Calculated properties

## low-density amorphous structure of InGaZnO₄ at 5.24 grams per cubic centimetre, Zn atom (neighbours O at 1.86, 1.90 and 2.11 Å; nearest metal Ga at 2.75 Å; 2.11 Å from the defect) at an O vacancy (charge +1; the missing O was bonded to 2 Ga and 1 Zn; nearest metals Ga at 1.8 Å, Ga at 1.8 Å, Zn at 2.1 Å, Zn at 2.9 Å and Zn at 3.6 Å)
HSE06 on r²SCAN geometries results
remark: a learned potential made the glass; the structure isn't a minimum in HSE06; this form is never the stable one in HSE06
net s spin on the atom (in its PAW sphere): 0.007 electrons
net p spin on the atom (in its PAW sphere): 0.026 electrons
net d spin on the atom (in its PAW sphere): 0.022 electrons